Computed values

RuAl3 (P42/mnm), (212) surface; r²SCAN+rVV10 (remark: may be polar); surface energy: 2.0 J/m²
CaLaNi (Cmcm); r2SCAN; net magnetic moment: 0.0 μB per atom
Al3BC3 (P63/mmc); r2SCAN; shear modulus: 62 GPa; Young's modulus: 166 GPa [measured: Al3BC3 (phase not stated): shear modulus 64 GPa (ceramic), Young's modulus 163 GPa (ceramic)]
ScPdIn$_{2}$ (I4/mmm); r2SCAN; density: 7.83 g/cm³; energy above competing phases: 55 meV/atom; cohesive energy: 3.85 eV/atom; states at Fermi level: 0.63 per eV per atom